Computed values

r2SCAN+rVV10 predicts that C30H28CuN8O6S2 [P-1, no. 2] has a bandgap pressure coefficient α_P of -85.0 meV/GPa, a calculated band-gap deformation potential dE_g/d ln V of 0.99 eV, a calculated dE_g^dir/d ln V of 1.04 eV and a bulk modulus of 11.6 GPa.

DFT-r2SCAN predicts that the 237Np Mössbauer effect in NpTlCsF6 [P312, no. 149] has an isomeric shift of Np referred to NpAl2 of -7 mm/s.

DFT-r2SCAN gives Sn3AuBa2 [Fmmm, no. 69] a Ba 5d partial density of states at the Fermi level per eV per Ba atom of 0.26, an Au 5d partial density of states at the Fermi level per eV per Au atom of 0.034, a Sn 5s partial density of states at the Fermi level per eV per Sn atom of 0.012 and a Sn 5p partial density of states at the Fermi level per eV per Sn atom of 0.20.

r2SCAN+rVV10 shifted to the HSE06 gap predicts that AuCsI2 [C2/m, no. 12] has a n_∞ of 2.00, an ion-clamped dielectric constant of 4.01, an index of refraction at 589 nm of 2.07, a long-wavelength Δn of 0.317, a birefringence Δn at 589 nm of 0.360 and an Abbe number of 20.

DFT-r2SCAN gives CoNa2S2 [Ibam, no. 72] a m*_DOS (electrons) of 14 m_0, a conduction band effective density of states N_c at 300 K of 1.4e+21 cm^-3, a gap to the next-higher conduction band in the same spin channel of 0.00 eV, a hole effective mass of 2.3 m_0, a m*_DOS,h of 4.9 m_0 and a valence-band effective DOS at 300 K of 2.8e+20 cm^-3.

DFT-r2SCAN gives ZrLaAsO [P4/nmm, no. 129] a calculated band-gap energy of 0.00 eV.

DFT-r2SCAN gives NaEuSiO4 [Pnma] an electron effective mass along the b axis of 12 m_0, an effective electron mass in the a direction of 18 m_0 and an electron effective mass m_e* along the c direction of 48 m_0.

DFT-r2SCAN gives AlPdScLi [F-43m, no. 216] a nearest-neighbour Li–Al distance of 2.75 Å, a nearest-neighbour Li–Sc distance of 2.75 Å and a nearest-neighbour Sc–Pd distance of 2.75 Å.

DFT-r2SCAN gives Ru5PtGa6 [Immm] a spectral reflectance R(λ) at 450 nm of 43 %, a spectral reflectance R(λ) at 550 nm of 41 %, a spectral reflectance R(λ) at 633 nm of 34 % and a spectral reflectance R(λ) at 650 nm of 33 %.

r2SCAN shifted to the HSE06 gap gives Li4SeO5 [C2/c, no. 15] an energy at which direct absorption first reaches 1 per micrometre of 5.50 eV, a calculated absorption threshold measured from the band-gap energy of 0.69 eV, an energy at which direct absorption first reaches 10 per micrometre of 5.91 eV, a direct absorption coefficient at 589 nm of 0.00 per μm and a maximum theoretical PV efficiency for a 0.5-micrometer-thick absorber (direct absorption only) of 0.0 %.

DFT-r2SCAN gives Ga2Ba3Si4 [C2/m, no. 12] a V/N of 26.1 A^3/atom.

DFT-r2SCAN gives AgPtPd3 [C2/m, no. 12] a ρ × λ (worst axis) of 17.3 ×10⁻¹⁶ Ω m² and a transport spin polarization of 28 %.